First-principles data

With SCAN+rVV10, we obtain for In₃B₂P₄Sb (R3m) (remark: doubtful: it includes the strain energy of another functional's geometry) an E_f of 0.08 eV per atom.
With OFR2, we obtain for HfMoN₂ (Pnnm) (remark: doubtful: it includes the strain energy of another functional's geometry) an E_f of -1.16 eV per atom.
Calculations on RuNi₂Cu (P-6m2) (+0.5% (11-20) biaxial strain) with PBEsol yield an electronic density of states near the Fermi level (within about 0.2 eV) of 1.077 states/eV per atom, a ⟨vF⟩ of 3.188 10⁵ m/s, an energy relative to the unstrained structure of 0.758 meV atom⁻¹ and a half-trace of the in-plane stress tensor (compression negative) of 2.005 GPa.
With LDA, we obtain for LaAsO₃ (R3m) a static relative permittivity of 8.4.
With PBEsol, we obtain for Ba₄Zr₃PbO₁₂ (Im-3m) (+1.6% uniaxial strain parallel to [111]) a lowest zone-centre optic mode frequency (negative when imaginary) of -39.54 cm-1.
With r2SCAN, we obtain for Ga₂Se₂Te (I4₁md) (+4.5% (100) biaxial strain) (remark: without LO-TO splitting) a highest optical phonon frequency at Γ of 277 cm-1.
With PBEsol, we obtain for Ta₂NbGe₆ (C222) (remark: without LO-TO splitting) a highest optical phonon frequency at Γ of 265 cm-1.
Calculations on MgSnTe2 (R-3m) (at 0.5 GPa) with LDA yield a mean atomic volume of 28.1 Å³ per atom.